Calculated properties

Crystal & Symmetry & Method & Interband ε$_{2}$ averaged over 800–2500 nm \\
\hline
Y3NiB7 & Cmcm & DFT (r2SCAN) & 26 \\